hexagonal gallium mononitride, As_N-Fe_Ga pair, charge +1, spin 2, about C3v symmetry by r2SCAN on HSE06 geometries (remark: may be spin-contaminated) => total spin population on the As atoms -0.14 electrons, total spin population on the Fe atoms 3.43 electrons, total spin population on the Ga atoms 0.12 electrons, total spin population on the N atoms 0.59 electrons
zinc-blende GaAs (space group F-43m), Ga on As's site next to Zn on Ga's site, charge 0, spin 1/2, about Cs symmetry by r2SCAN on HSE06 geometries (remark: probably depends on the cell's size) => total spin population on the As atoms 0.47 electrons, total spin population on the Ga atoms 0.53 electrons, total spin population on the Zn atoms 0.00 electrons